First-principles data

Fe$_4$ZnGa(110) slab (space group C2/m, no. 12), 3.5 Å slab
functional: PBEsol
theoretical electronic band gap: 0.00 eV

Zn$_2$PCl (space group I-42d, no. 122)
functional: SevenNet-0 (machine-learned potential)
atomic volume: 22.6 Å³/atom

CdAl$_4$SbP$_3$Se (space group Pm, no. 6)
functional: HSE06
density: 3.641 g cm⁻³
mean nearest-neighbour (NN) spacing: 2.419 Å
unit-cell edge length a: 6.978 Å
unit-cell parameter b: 4.025 Å
c lattice constant: 16.85 Å
conventional unit cell angle β: 97.87 deg

Ga7P3As3Sb (space group R3m), Sn substituting for Ga (site 5 of 7), 1 in 21
functional: MACE-MPA-0 (machine-learned potential)
substitution energy: 0.93 eV

Rb3AuSn4 (space group Pmmn), (001) surface, 13.1 Å film
functional: r2SCAN
electron affinity χ: 2.95 eV

Ta$_3$Al$_2$C (space group P4$_1$32, no. 213), Tl at the Al position (TlAl), sublattice concentration 1/16
functional: r2SCAN
unit-cell edge length a: 7.075 Å
average nearest-neighbor distance at the 12-coordinate dopant site: 2.924 Å
relative variation of the volume per atom: 0.714 %

NaCl-type BaPo(110) slab, 10.0 Å slab
functional: sX-LDA
theoretical lowest direct band-gap energy E$_{dir}$: 1.680 eV

Ru4Ta3NbC6 (space group P1)
functional: PET-OMat-S (machine-learned potential)
polycrystalline shear wave velocity: 3.113 km s⁻¹
θ$_D$ from elastic constants: 449.5 K

La$_8$As$_3$P$_3$N (space group R-3m, no. 166), neutral La vacancy (VLa) (5-fold site), 30-site supercell, all Δμ = 0 relative to the elemental phases
functional: PBEsol
E$_f$: 3.44 eV

copper(II) tetracyanidoborate (CuB2C8N8) (space group #12)
functional: SOGGA
magnetization M: 0.05 μ_B/atom

Ca3Rh (space group Pnma)
functional: SevenNet-l3i5 (machine-learned potential)
lowest optical phonon frequency at Γ (imaginary shown as negative): 33.48 cm^-1

alpha-cristobalite BeF$_2$(001) slab (space group P4$_1$2$_1$2, no. 92), 8.3 Å slab
functional: HSE12
theoretical lowest direct band-gap energy E$_{dir}$: 9.673 eV

Ti$_5$Ni$_3$ (space group Im-3m, no. 229)
functional: EAM (force field)
atomic volume: 15.2 Å³/atom

Hf2TaS3Se3 (space group R3), sheet, 1 layer
functional: HSEsol+SOC
remark: doubtful
workfunction: 5.01 eV

Cu$_2$ZnGeTe$_3$Se (space group Cm, no. 8)
functional: PET-MAD-S 1.6 (machine-learned potential)
polycrystalline shear wave velocity: 2.074 km s⁻¹
θ$_D$ from elastic constants: 233.3 K

BaSrAu2As2 (space group I-4m2)
functional: PET-MAD-S 1.6 (machine-learned potential)
atomic volume: 26.4 Å³/atom

KFeO2 (space group I-42d), Pb substituting for Fe, 1 in 8
functional: LDA
total spin magnetic moment of the cell: 4 Bohr magnetons
largest local spin magnetic moment μ$_{spin}$: 3.658 Bohr magnetons

NdCu2In (space group Fm-3m)
functional: PBEsol
magnetization M: 0.82 μ_B/atom

WMoS3Se (space group Pmc21), sheet, 3 layers
functional: optB88-vdW
theoretical electronic band gap: 0.83 eV

MgSc$_2$MoO$_6$ (space group R3, no. 146), Bi at the Mg position (BiMg), sublattice concentration 1/4
functional: r2SCAN
total spin magnetic moment of the cell: 9 Bohr magnetons
largest local spin magnetic moment μ$_{spin}$: 1.786 Bohr magnetons

AuSnAs (space group P1, no. 1), neutral Sn on the As site (SnAs), 36-site supercell, all Δμ = 0 relative to the elemental phases
functional: r2SCAN
E$_f$: 0.50 eV

Y$_6$ScInN$_8$ (space group P2/m, no. 10), Si at the N position (SiN) (site 3 of 4), sublattice concentration 1/16
functional: HSE06
substitution energy: 5.23 eV

In3GaTeSe3 (space group Pm), sheet, 1 layer
functional: LDA
remark: doubtful
ionization potential (IP): 5.84 eV

Zr5AgSn3 (space group P63/mcm), Cd substituting for Ag, 1 in 4
functional: PBEsol
electronic density of states near the Fermi level (within about 0.4 eV): 0.740 states/eV per atom